DFT results

r²SCAN predicts that La2YSn (P4/mmm) has a shear elastic modulus of 28.4 GPa, a Young's modulus (Y) of 70.9 GPa, a Poisson's ratio ν of 0.25, a density of 6.57 g/cm3, a hydrostatic bulk modulus of 46.3 GPa and a universal elastic anisotropy index of 0.46.

r²SCAN predicts that VCo4Pt (P6/mmm) has a shear elastic modulus of 94.9 GPa, a Young's modulus (Y) of 245 GPa, a Poisson's ratio ν of 0.29, a density of 11 g/cm3, a hydrostatic bulk modulus of 197 GPa and a universal elastic anisotropy index of 0.40.

r²SCAN gives MgNi6As4 (P-6m2) a shear elastic modulus of 37.7 GPa, a Young's modulus (Y) of 104 GPa, a Poisson's ratio ν of 0.39, a density of 7.66 g/cm3, a hydrostatic bulk modulus of 152 GPa and a universal elastic anisotropy index of 0.28.

r²SCAN gives Sc2NiAl3 (P6_3/mmc) a shear elastic modulus of 81.6 GPa, a Young's modulus (Y) of 196 GPa, a Poisson's ratio ν of 0.20, a density of 3.82 g/cm3, a hydrostatic bulk modulus of 108 GPa and a universal elastic anisotropy index of 0.01.

r²SCAN predicts that TaCuAl (Amm2) has a shear elastic modulus of 112 GPa, a Young's modulus (Y) of 280 GPa, a Poisson's ratio ν of 0.25, a density of 10.5 g/cm3, a hydrostatic bulk modulus of 184 GPa and a universal elastic anisotropy index of 0.01.

r²SCAN gives SrPd4AlSn2 (R-3m) a shear elastic modulus of 29.1 GPa, a Young's modulus (Y) of 77.9 GPa, a Poisson's ratio ν of 0.34, a density of 8.04 g/cm3, a hydrostatic bulk modulus of 72.0 GPa and a universal elastic anisotropy index of 0.50.

r²SCAN gives FeRuIr2 (P4/mmm) a shear elastic modulus of 182 GPa, a Young's modulus (Y) of 453 GPa, a Poisson's ratio ν of 0.24, a density of 16.6 g/cm3, a hydrostatic bulk modulus of 294 GPa and a universal elastic anisotropy index of 0.25.

r²SCAN gives Ti6Sn2P (P-62m) a shear elastic modulus of 56.9 GPa, a Young's modulus (Y) of 149 GPa, a Poisson's ratio ν of 0.31, a density of 5.87 g/cm3, a hydrostatic bulk modulus of 127 GPa and a universal elastic anisotropy index of 1.1.

r2SCAN+rVV10 predicts that C4H14CdCl4N2 (P2_1/c) has a shear elastic modulus of 9.3 GPa, a Young's modulus (Y) of 24.8 GPa, a Poisson's ratio ν of 0.33, a density of 2.18 g/cm3, a hydrostatic bulk modulus of 24.5 GPa and a universal elastic anisotropy index of 0.89.

r²SCAN gives Hf3Zr3ZnBi2 (P-62m) a shear elastic modulus of 62.0 GPa, a Young's modulus (Y) of 157 GPa, a Poisson's ratio ν of 0.27, a density of 10.7 g/cm3, a hydrostatic bulk modulus of 111 GPa and a universal elastic anisotropy index of 0.14.

r²SCAN predicts that LaZrTaN3 (P2_1/m) has a shear elastic modulus of 127 GPa, a Young's modulus (Y) of 320 GPa, a Poisson's ratio ν of 0.26, a density of 9.39 g/cm3, a hydrostatic bulk modulus of 223 GPa and a universal elastic anisotropy index of 0.21.

r2SCAN+rVV10 predicts that La4As2TeSe (P2/m) has a shear elastic modulus of 38.5 GPa, a Young's modulus (Y) of 97.5 GPa, a Poisson's ratio ν of 0.26, a density of 6.27 g/cm3, a hydrostatic bulk modulus of 69.2 GPa and a universal elastic anisotropy index of 1.7.